{"formula": "the aqueous reaction H3PO4 + InCl2(AsH2)(H2O) → P(O)(OH)2(OInCl2(H2O)) + AsH3", "case": "undissociated molecules at 1 mol/L in pure water, no explicit solvent", "xc": "PBE0-D3(BJ)/SMD//B3LYP-D4", "remark": "checked against only a few measurements", "Gibbs free energy of reaction at 25 °C [kJ/mol]": 19.6}
{"formula": "an O dangling bond (backed by two Hf) near the interface of amorphous HfO2 on monolayer WSe2", "case": "1.5 Å into the amorphous HfO2 from interface 1, total charge 0, reaction: O-H + H′2 → O-H′ + HH′", "xc": "r2SCAN+rVV10", "remark": "one path at one site in one model; not checked against measurements", "initial-state energy E_IS referenced to the isolated neutral passivated dangling bond and H2(g) [eV]": -0.14, "ΔE_TS relative to a lone neutral passivated DB and H2 gas [eV]": 3.57, "final-state energy relative to the isolated neutral passivated site and gas-phase H2 [eV]": -0.06}
{"formula": "first intermediate in the cleavage of the Ge–Sn bond of the GeSn cluster model Ge(OH)3-SnH3 by OH⁻ in water", "case": "3 further explicit waters, etchant at 1 mol/L, associative path; at this point: adduct", "xc": "ωB97M-V/SMD//B3LYP-D4", "Ge-Sn WBO (bond to leaving group)": 0.86, "IAO partial charge of the central Ge [e]": 1.27, "IAO atomic charge on the departing Sn atom [e]": 0.45}
{"formula": "silicon", "case": "Au_{Si}–F_{i} center, net spin 0 μB at charge +2 and 1 μB at charge +1", "xc": "HISS", "remark": "it has rearranged away from the named sites; such values missed their lab check", "emission bandwidth at 0 K for electron capture by a center of charge +2 [eV]": 0.09}
{"formula": "He + Si system (two neutral atoms in free space)", "case": "lowest electronic state found, relative to the separate atoms", "xc": "scalar-relativistic Hartree-Fock", "remark": "not checked against measurements", "interaction energy at a separation of 0.25 Å [eV]": 467.0, "interaction energy at a separation of 0.3 Å [eV]": 332.3, "interaction energy at a separation of 0.35 Å [eV]": 248.9, "interaction energy at a separation of 0.4 Å [eV]": 191.0, "interaction energy at a separation of 0.45 Å [eV]": 147.4, "interaction energy at a separation of 0.5 Å [eV]": 113.5}
{"formula": "a-SiO2 (4.1 OH/nm²)", "case": "Mo atom (bonded to O and 4 Cl, and to O of the surface) of intact adsorbed MoOCl4, coverage 0.69 per nm²", "xc": "HSE06 ΔSCF on r2SCAN+rVV10 geometries", "remark": "its lab check passed, but had no case like this; one small patch, and a learned potential made the glass; the surface is metastable, as it has a lower form; its calibration, in a metal, may not carry over; less sure, as electrons probably drifted into a level that the hole pulls down; functionals disagree widely; less sure for a transition metal in a compound", "Mo 3d5/2 core-electron binding energy (CEBE) from the adsorbate-free substrate's vacuum level on a scale anchored to one measured line [eV]": 239.94}
{"formula": "Ru(dmbd)(CO)3 adsorbed on Ru(10-11)", "case": "dmbd: 2,3-dimethylbutadiene", "xc": "detailed balance with unit sticking on RPBE//rev-vdW-DF2", "remark": "the same calculation in rev-vdW-DF2 missed its lab check on binding energies; some starts fell apart, so it may be short-lived", "log10 of the rate constant for desorption in s⁻¹ at 200 °C": 4.0, "log10 of the rate constant for desorption in s⁻¹ at 300 °C": 6.9, "log10 of the rate constant for desorption in s⁻¹ at 400 °C": 8.9}
{"formula": "the gas-phase dissociative electron attachment e⁻ + RuO2(OH) → RuO2 + OH⁻", "xc": "B2GP-PLYP-D3(BJ)//ωB97X-D3(BJ)", "remark": "not checked against measurements", "thermochemical onset at 0 K [eV]": 1.60}
{"formula": "amorphous InGaZnO4 (cooled at 3 K/ps)", "case": "Ga atom (bonded to 4 O at 1.84 to 1.98 Å), defect-free, quenched sample 7", "xc": "LAK on r2SCAN geometries", "remark": "such values missed their lab check; a learned potential made the glass", "⁷¹Ga quadrupolar coupling constant C_Q [MHz]": 15.6}
{"formula": "fault with slip vector ½ × 1/6[11-2] on (111) in a random fcc Au0.917In0.083 alloy", "case": "without segregation", "xc": "RPBE on r2SCAN geometries", "remark": "not checked against measurements", "gamma-surface energy (GSFE) [mJ/m²]": 42.5}
{"formula": "otherwise hydrogen-covered (000-1) face of 4H-SiC with bilayer steps", "case": "reaction SiH2Cl2(g) → SiH2Cl* + Cl* (dissociative adsorption; SiH2Cl goes to the C atom and Cl to the Si atom) at an atom of a step's edge and a top atom bonded to it (bare Si and bare C), 2.62 nm² cell", "xc": "r2SCAN+rVV10", "change in the pre-reaction adsorption energy on including ZPE [eV]": 0.01, "change in zero-point energy from the separated reactants to the product [eV]": 0.06}
{"formula": "the reaction C2* → 2 C* on Si-terminated NbSi2(10-12)", "xc": "rev-vdW-DF2", "remark": "not checked against measurements", "ΔE of reaction with adsorbates at infinite separation [eV]": 0.29}
{"formula": "product complex for the gas-phase ligand-exchange reaction MoOCl4 + Al(C2H5)3 → MoO(C2H5)Cl3 + Al(C2H5)2Cl", "case": "singlet", "xc": "ωB97M-V//ωB97X-D3(BJ)", "remark": "not checked against measurements", "enthalpy relative to the separated reactants at 298 K [kJ/mol]": -197.7}
{"formula": "layered hexagonal (held flat) Al0.75Sc0.25N with Zn on 6.25% of the cation sites and compensating vacancies on 2.08% of the N sites", "case": "stress-free, one quasi-random Al33Sc12Zn3N47 cell", "xc": "r2SCAN+rVV10", "Al effective coordination number": 4.5, "mean bond length around Al [Å]": 1.965, "Sc effective coordination number": 4.8, "mean bond length around Sc [Å]": 2.101, "Zn effective coordination number": 4.1, "mean bond length around Zn [Å]": 2.054}
{"formula": "β-Si3N4(0001) with 6.0 OH and 6.0 NH per nm²", "case": "bis(acetylacetonato)dioxomolybdenum adsorbed, 1.50 nm² cell, gas at 10 Pa", "xc": "transition-state theory on HSE06-D3(BJ)//r2SCAN+rVV10", "remark": "not checked against measurements; the slab has a lower form", "log₁₀ of the equilibrium fractional surface coverage of the undissociated molecule at 250 °C, reactions excluded": -2.1}
{"formula": "fluorinated monoclinic HfO2(-111), with 18.3 F per nm²", "case": "surface Hf atom (bonded to 5 F and 3 O; 2.0 Å below the adsorbate-free surface's top heavy atom) beside intact adsorbed acetylacetone (enol), coverage 0.76 per nm²", "xc": "r2SCAN ΔSCF on r2SCAN+rVV10 geometries", "remark": "its lab check passed, but had no case like this; the surface is metastable, as it has a lower form; a bond of the surface opens; less sure for a transition metal in a compound", "Hf 4f7/2 binding energy shift relative to the substrate peak [eV]": 0.90, "Hf 4f7/2 initial-state shift vs. the substrate line [eV]": 0.57, "final-state (screening) contribution to the Hf 4f7/2 binding energy shift from the substrate line [eV]": 0.33}
{"formula": "individual Sn atom on free-standing graphene with a pore-6 defect (six atoms of one ring removed) and 6 O substitutionals on the rim sites", "case": "where it lands", "xc": "r2SCAN+rVV10", "remark": "the spin state depends on the k-mesh", "Hirshfeld magnetic moment of Sn [μ_B]": 0.89, "total magnetisation [μ_B]": 1.73}
{"formula": "Ni + Os system (two neutral atoms in free space)", "case": "lowest electronic state found, head-on collision, by centre-of-mass energy", "xc": "scalar-relativistic Hartree-Fock", "remark": "not checked against measurements; lacks spin-orbit coupling, which matters here", "r_min(E = 3 eV) [Å]": 1.931, "r_min(E = 10 eV) [Å]": 1.641, "r_min(E = 30 eV) [Å]": 1.355, "r_min(E = 100 eV) [Å]": 1.077}
{"formula": "diamond-cubic Ge", "sg": "Fd-3m", "case": "interstitial Ge, net spin 0 μB at charge +2 and 1 μB at charge +1", "xc": "DD-r2SCAN", "remark": "one charge is never the lowest (negative U)", "(+2/+1) thermodynamic transition level above the valence band edge [eV]": 0.62, "(+2/+1) thermodynamic transition level below the conduction band edge [eV]": 0.08}
{"formula": "the reaction CCHCHC* → CHCHC* + C* on Ir(111) precovered with 3.9 O per nm²", "case": "1.03 nm² cell", "xc": "RPBE//rev-vdW-DF2", "remark": "not checked against measurements", "ΔE of reaction with adsorbates at infinite separation [eV]": 0.92}
{"formula": "polar orthorhombic (Pca21) ZrO2 with Al on 6.25% of the cation sites, Ge on 3.12% of the cation sites and compensating vacancies on 1.56% of the O sites", "case": "stress-free, one quasi-random Zr29Al2GeO63 cell, lowest unconstrained path found for polarization reversal in 32 formula units", "xc": "GGA-PBEsol", "remark": "not checked against measurements; the polar phase is strongly distorted; may be too low", "energy barrier to polarisation reversal, ΔE_b [meV per formula unit]": 69.1}
{"formula": "cubic boron arsenide", "case": "Si_{As}, charge -1, no free-carrier scattering, 1e20 defects/cm³", "xc": "PBEsol (partly with r2SCAN force constants) + T-matrix and Boltzmann transport", "remark": "the same calculation in r2SCAN missed its lab check on dopants that give free carriers", "lattice thermal conductivity κ_L at 300 K for a boundary mean free path of 20 nm [W m⁻¹ K⁻¹]": 20.0, "lattice thermal conductivity κ_L at 300 K for a boundary mean free path of 100 nm [W m⁻¹ K⁻¹]": 61.4, "lattice thermal conductivity κ_L at 300 K for a boundary mean free path of 1000 nm [W m⁻¹ K⁻¹]": 152}
{"formula": "gaseous Si(NH3)⁻", "case": "quartet, in loosely held pieces, anion of: amminesilicon", "xc": "ωB97X-D3(BJ)", "Si–N distance [Å]": 3.837}
{"formula": "reaction intermediate on the gas-phase addition pathway from MoO2I2 and HCHO to Mo(HCOO)(OH)I2", "case": "singlet, whose only reacting bonds are the old H-C and the new C-O", "xc": "r2SCAN-D4//ωB97X-D3(BJ)", "remark": "not checked against measurements", "enthalpy relative to the separated reactants at 298 K [kJ/mol]": -12.6}
{"formula": "cobalt", "sg": "#225", "case": "freestanding [100]-oriented nanowire, 0.48 nm in diameter,, 6 atoms per repeat", "xc": "r2SCAN on rescaled PBEsol geometries", "DOS at E_F [states/(eV atom)]": 0.802}
{"formula": "dissociation of adsorbed SiF into adsorbed F and Si atoms on the Si-terminated (111) surface of C54-TiSi2", "xc": "rev-vdW-DF2", "remark": "this method missed its lab check; the surface itself rearranges", "energy barrier for the surface reaction from the adsorbed initial state [eV]": 0.95}
{"formula": "reactant-side complex (MoO2Br2 + SiH(OSiH3)3 → MoH(O)2Br + SiBr(OSiH3)3, gas phase)", "case": "singlet; second reactant: a molecular model of a hydride; surface modeled: silica", "xc": "PBE0-D3(BJ)//ωB97X-D3(BJ)", "remark": "not checked against measurements", "enthalpy relative to the separated reactants at 298 K [kJ/mol]": -26.6}
{"formula": "gas-phase reaction TeH(tBu) → Te + isobutane", "xc": "ωB97M(2)//PBE0-D3(BJ)", "remark": "not checked against measurements; the products need a change of spin", "single-step enthalpy barrier at 298 K [kJ/mol]": 160.9}
{"formula": "bulk ZnF2", "sg": "P42/mnm", "case": "etch reaction ZnF2(s) + 2 CH4(g) → Zn(CH3)2(g) + 2 HF(g)", "xc": "rev-vdW-DF2//r2SCAN+rVV10", "remark": "only r2SCAN+rVV10 has a lab check's verdict", "energy change of the overall reaction per etched atom [eV]": 3.85}
{"formula": "reaction PhEt* + O* → cyclo[C(CHCH3)CHCHCHCHCH]* + OH* on Mo(111)", "case": "PhEt: ethylbenzene", "xc": "RPBE//rev-vdW-DF2", "remark": "not checked against measurements", "ΔE of reaction with adsorbates at infinite separation [eV]": -0.10}
{"formula": "a-In–Ga–Zn–O with cation ratio In:Ga:Zn = 2:1:1", "case": "O atom (of a hydroxyl; neighbours Zn at 1.94 Å (which has 4 O), Zn at 2.10 Å (5 O), In at 2.21 Å (5 O); H at 1.060 Å; 1.06 Å from the defect) at interstitial H (charge -1; as a hydroxyl; nearest metals Zn at 2.1 Å, Zn at 2.3 Å, Ga at 2.3 Å, In at 2.7 Å and In at 3.0 Å)", "xc": "LAK on r2SCAN geometries", "remark": "such values missed their lab check; a learned potential made the glass; it may ionize in a larger cell; metals trap two of the electrons, and in HSE06 such forms are almost never as stable as charge +1", "¹⁷O quadrupolar coupling constant C_Q [MHz]": 2.18, "electric-field-gradient (EFG) asymmetry η": 0.75}
{"formula": "fourth transition state in the aqueous cleavage of the Si-N bond of Si(NH2)3-NHSiH3 (a cluster model of silicon nitride) by acetic acid", "case": "3 further explicit waters, etchant at 1 mol/L, associative path; at this point: H transfer", "xc": "ωB97M-V/SMD//B3LYP-D4", "Si-N WBO (bond to leaving group)": 0.51, "IAO partial charge of the central Si [e]": 1.70, "IAO atomic charge on the departing N atom [e]": -1.00}